amorphous HfO2 with 6.7 OH per nm², reaction O-[C3H9Si]* + Hf(OtBu)4 → O-Hf(OtBu)3* + [C3H9Si]OtBu (Hf(OtBu)4 = tetrakis(tert-butoxo)hafnium) at a full inhibitor layer of (dimethylamino)trimethylsilane (bound by SiMe3(NMe2) + H* → SiC3H9* + C2H7N; 2.5 per nm²), 1.19 nm² cell, gas at 10 Pa by transition-state theory on HSE06-D3(BJ)//r2SCAN+rVV10 (remark: not checked against measurements; crowded by its periodic images; one patch of a glass that a learned potential made; with estimated vibrations) => log10 of the net rate per site in s⁻¹, ignoring competing reactions (150 °C) -21.1, log10 of the net rate per site in s⁻¹, ignoring competing reactions (250 °C) -18.4, log10 of the net rate per site in s⁻¹, ignoring competing reactions (350 °C) -16.5
bare W(110), reaction Ta(NMe2)5 → Ta(NMe2)4* + NMe2* (Ta(NMe2)5 = pentakis(dimethylamido)tantalum) at a full inhibitor layer of butanethiol (bound by BuSH → C4H9S* + ½ H2; 6.1 per nm²), 1.48 nm² cell, gas at 10 Pa by transition-state theory on optB88-vdW//r2SCAN+rVV10 (remark: not checked against measurements; a surface atom is drawn up, over an unknown barrier; from a constrained structure, not a true saddle; its electronic state is in doubt; the final products' energy is unknown; with estimated vibrations) => log10 of the net rate per site in s⁻¹, ignoring competing reactions (150 °C) -123.6, log10 of the net rate per site in s⁻¹, ignoring competing reactions (250 °C) -101.2, log10 of the net rate per site in s⁻¹, ignoring competing reactions (350 °C) -85.9